First-principles data

At the HSE06 level, orthorhombic K$_3$SbO$_4$ [Imm2] shows a calculated band gap of 3.9 eV. At the HSE06 level, triclinic Cu$_4$Hg$_2$SiGeS$_4$Se$_4$ [P1] ((010) in-plane biaxial strain of -2.4%) shows a calculated band gap of 1.1 eV. At the BEEF-vdW level, Sc4IrAu2Zn [R-3m] shows a calculated band gap of 0.0 eV. At the PBEsol level, orthorhombic Cs$_3$PO$_2$S$_2$ [Imm2] shows a calculated band gap of 3.0 eV. At the SCAN level, Rb2K2SnBi2 [R-3m] shows a calculated band gap of 0.0 eV. At the HSE06 level, rhombohedral CoSnO$_3$ (cobalt metastannate) [R$\bar{3}$] (-3% uniaxial deformation along [0001]) shows a calculated band gap of 2.7 eV. At the HSE06 level, tetragonal barium nickel platinum phosphide Ba$_2$Ni$_3$PtP$_8$ [P$\bar{4}$m2] shows a calculated band gap of 0.0 eV. At the HISS level, Y5Ti3N8 [R-3m] (+0.8% uniaxial strain along [1-100]) shows a calculated band gap of 0.0 eV. According to PBEsol, cubic zinc rhodium telluride ZnRhTe [F$\bar{4}$3m] ((110) in-plane biaxial strain of +2.4%) has a calculated band gap of 0.0 eV. According to HSE06, cubic K$_2$PdF$_6$ (potassium hexafluoropalladate(IV)) [Fm$\bar{3}$m] has a calculated band gap of 4.6 eV. According to GFN1-xTB (tight binding), monoclinic Si$_2$GeC$_3$ [Cm] (under biaxial strain of +1.6% in the (100) plane, other dimensions fixed) has a calculated band gap of 2.5 eV. At the r2SCAN level, Hf$_3$SnC$_2$ MAX phase (at the lattice parameters of Hf$_3$GaC$_2$) shows a calculated band gap of 0.0 eV.